Task: estimate the r²SCAN result for Sb replacing P in CsH2O2P (Pnma, No. 62) (sublattice concentration 1/8).
Answer: substitution energy E_sub 4.24 eV